First-principles data

When RuTiO3 (R3c, no. 161) is calculated with SevenNet-l3i5 (machine-learned potential) (remark: doubtful: it relaxed to a cell whose proportions differ from the given one's by over 8%; without LO-TO splitting), the highest optical phonon frequency at Γ is 594 cm⁻¹.